r²SCAN run on chalcopyrite CuBS2(1 1 0) surface finished: surface energy = 0.36 J/m2
r²SCAN run on Fe2Mn(3 1 1) surface (space group No. 227) finished: surface energy = 1.99 J/m2
r²SCAN+rVV10 run on CsTl3Cd6Te8 (space group P-3m1), (10-10) surface finished: surface energy = 0.31 J/m2
r²SCAN run on Co4NiIr5 (space group P2/c), (100) surface finished: surface energy = 2.17 J/m2
r²SCAN run on Mn6Cr2Nb3Zr(2 0 1) surface (space group No. 8) finished: surface energy = 2.40 J/m2
r²SCAN run on Ti3AlTbCa3O12(0 1 0) surface (space group No. 73) finished: surface energy = 1.23 J/m2
r²SCAN run on SrNaP(20-21) surface (space group No. 189) finished: surface energy = 0.75 J/m2
r²SCAN run on RhV4(5 1 0) surface (space group No. 12) finished: surface energy = 2.87 J/m2
r²SCAN run on Pd16Ni2B3(1 1 0) surface (space group No. 12) finished: surface energy = 1.63 J/m2
r²SCAN run on CuIrNb(1 1 1) surface (space group No. 62) finished: surface energy = 2.36 J/m2
r²SCAN+rVV10 run on V2OTe2 (space group I4/mmm), (001) surface finished: surface energy = 0.17 J/m2
r²SCAN+rVV10 run on Hg3As4O12I2(0 0 1) surface (space group No. 2) finished: surface energy = 0.09 J/m2
r²SCAN+U run on CuLuO3(0 0 1) surface (space group No. 33) (remark: may be polar) finished: surface energy = 1.01 J/m2
r²SCAN run on LiB2H7(1 0 0) surface (space group No. 91) finished: surface energy = 0.13 J/m2
r²SCAN run on TiCo2Si(1 1 0) surface (space group No. 225) finished: surface energy = 2.42 J/m2
r²SCAN run on A15 GaNb3(1 1 0) surface (space group No. 223) finished: surface energy = 2.19 J/m2
r²SCAN run on Ga5K12Ge7H41(1 1 0) surface (space group No. 6) finished: surface energy = 0.17 J/m2
GGA-PBEsol run on Th2FeN4(1 1 2) surface (space group No. 139) finished: surface energy = 1.48 J/m2
r²SCAN run on Li5NiN2 (space group P6/mmm), (10-10) surface finished: surface energy = 0.52 J/m2
r²SCAN run on AlCuNd2O6(1 0 -1) surface (space group No. 14) finished: surface energy = 1.55 J/m2
r²SCAN run on FeMn3B2(0 1 3) surface (space group No. 42) finished: surface energy = 2.52 J/m2
r²SCAN run on Li2Hf2IrPtAlSn (space group R3m), (01-12) surface (remark: may be polar) finished: surface energy = 1.71 J/m2
r²SCAN+rVV10 run on VSCl(4 0 -1) surface (space group No. 12) finished: surface energy = 0.31 J/m2
r²SCAN+rVV10 run on Hg2PoTe(1 1 0) surface (space group No. 65) finished: surface energy = 0.13 J/m2
r²SCAN run on V9Os3Ir2B22 (space group P-6m2), (10-12) surface finished: surface energy = 3.37 J/m2
r²SCAN+rVV10 run on carbon monoxide(1 1 1) surface (space group No. 62) finished: surface energy = 0.05 J/m2
r²SCAN run on zirconium dioxide(1 0 1) surface (space group No. 137) finished: surface energy = 1.24 J/m2 [experimental value: ZrO2 (tetragonal, P42/nmc): mean surface energy = 0.9 J/m² (nanostructure, surface enthalpy, nanocrystalline samples, area from XRD crystallite size, oxide melt solution calorimetry)]
r²SCAN run on Pd5CoSi2(1 0 1) surface (space group No. 31) finished: surface energy = 1.49 J/m2
r²SCAN run on Au36Cs35(0 1 0) surface (space group No. 25) finished: surface energy = 0.19 J/m2
r²SCAN run on InV2Ti(2 1 0) surface (space group No. 225) (remark: perhaps lowered by a distortion) finished: surface energy = 1.92 J/m2
r²SCAN run on Cr3V33B16As6(0 0 1) surface (space group No. 79), nonmagnetic calculation finished: surface energy = 2.45 J/m2
r²SCAN run on GaFe9Lu2(21-30) surface (space group No. 187) finished: surface energy = 1.97 J/m2